Q: What does r2SCAN give for tetragonal Zr2SiSb3 in P-4m2?
A: The mean Bader atomic volume of zirconium is 15.1 Å3, the mean Bader atomic volume of silicon is 20.1 Å3 and the mean Bader atomic volume of antimony is 27.6 Å3.

Q: What does r2SCAN+rVV10 give for monoclinic SnS2O6F2 in P21/c?
A: The mean Bader atomic volume of tin is 21.8 Å3, the mean Bader atomic volume of sulfur is 3.6 Å3, the mean Bader atomic volume of oxygen is 15.7 Å3 and the mean Bader atomic volume of fluorine is 15.7 Å3.